DFT results

When a free-standing ($\bar{1}$11) slab of monoclinic (P21/c) HfO$_{2}$ with 5 cation layers (bare) is calculated with LDA on r2SCAN+rVV10 geometries (remark: not checked against measurements), the surface formation energy (mean of both faces) is 1.40 J/m², the E$_{rel}$ (reference: bulk monoclinic P21/c) is 379.7 meV per cation and the abs(E$_{vac}$(top face) − E$_{vac}$(bottom face)) is 0.00 eV. When the (211) facet of ruthenium aluminide (RuAl) [Pm$\bar{3}$m] is calculated with optB88-vdW//rev-vdW-DF2 (remark: not checked against measurements), the surface formation energy is 2.61 J/m². We ran one-shot HSE06 on r2SCAN+rVV10 orbitals and geometries on a freestanding anatase (I41/amd) TiO$_{2}$ (100) slab with 8 cation layers (2×1 cell, with 4 H2O taken up on each face per 72 Å² cell) (remark: the same calculation in r2SCAN+rVV10 missed its lab check) and found that its surface formation energy (mean of both faces, relative to the crystal and free H2O at 0 K) is -0.05 J/m² and its adsorption energy per H$_{2}$O relative to the bare film (negative if favorable) is -0.824 eV. We ran LDA on r2SCAN+rVV10 geometries on an unsupported 5-cation-layer Hf$_{0.5}$Zr$_{0.5}$O$_{2}$ (101) slab cleaved from the tetragonal P42/nmc phase (indexed on a 3.6 × 3.6 × 5.2 Å cell, Hf and Zr in alternate planes, with 2 H2O taken up on each face per 45 Å² cell) (remark: the same calculation in r2SCAN+rVV10 missed its lab check; it may have no barrier to the lower form; only metastable) and found that its surface formation energy (mean of both faces, relative to the crystal and free H2O at 0 K) is 0.25 J/m² and its adsorption energy per H$_{2}$O relative to the bare film (negative if favorable) is -1.677 eV. When an unsupported 5-cation-layer ZrO$_{2}$ (101) slab cleaved from the tetragonal P42/nmc phase (indexed on a 3.6 × 3.6 × 5.2 Å cell, 1×2 cell, bare) is calculated with LDA on r2SCAN+rVV10 geometries (remark: not checked against measurements), the surface formation energy (mean of both faces) is 1.40 J/m², the E$_{rel}$ (reference: bulk monoclinic P21/c) is 451.0 meV per cation, the ΔE$_{bulk}$ of the parent phase relative to the m-phase (P21/c) is 54.7 meV per cation and the abs(E$_{vac}$(top face) − E$_{vac}$(bottom face)) is 0.00 eV. When a substrate-free film of 3 cation layers cut parallel to (001) from crystalline GeO$_{2}$ of the α-PbO$_{2}$ structure type (Pbcn) (indexed on a 4.3 × 5.3 × 4.8 Å cell, bare) is calculated with r2SCAN on r2SCAN+rVV10 geometries (remark: not checked against measurements; it may have no barrier to the lower form; only metastable), the surface formation energy (mean of both faces) is 1.63 J/m², the formation energy from the bulk rutile polymorph (P42/mnm) is 885.8 meV per cation and the abs(E$_{vac}$(top face) − E$_{vac}$(bottom face)) is 0.00 eV. When the Rh$_{2}$Si(101) surface [Pnma] (outer planes as cut: Si/Rh/Rh/Si at depths of 0.0/0.4/1.2/1.5 Å, axes: 5.5 × 3.9 × 7.4 Å) is calculated with RPBE//rev-vdW-DF2 (remark: not checked against measurements), the surface formation energy (at mid-range chemical potentials) is 1.89 J/m². We ran r2SCAN on r2SCAN+rVV10 geometries on a free-standing (11-20) film of 4 cation layers cut from hexagonal (P-3m1) La2O3 (indexed on a 3.9 × 3.9 × 6.1 Å cell, bare) (remark: not checked against measurements) and found that its surface formation energy (mean of both faces) is 1.11 J/m², its energy relative to the bulk hexagonal (P-3m1) phase is 714.0 meV per cation and its abs(E$_{vac}$(top face) − E$_{vac}$(bottom face)) is 0.00 eV.